We ran HISS on a (100)-oriented surface of NaLiZnO₂ (#12) (t_film = 5.3 Å) and found that its ionisation energy is 5.40 eV.
We ran WC on a (010)-oriented surface of CoCu₃ (#12) (t_film = 6.1 Å) and found that its E_vac − EF is 4.32 eV.
We ran r²SCAN on Zr₂TiGaC (#63) and found that its electronic density of states near the Fermi level (within about 0.4 eV) is 0.699 states/eV per atom and its energy of mixing ΔE_mix (reference states: Ti₃GaC and Zr₃GaC, both in space group Cmcm) is 46.94 meV per atom.
We ran GGA-PBEsol on a (010)-oriented surface of FeCo₂B (#62) (t_film = 16.3 Å) and found that its E_surf is 3.31 J/m^2.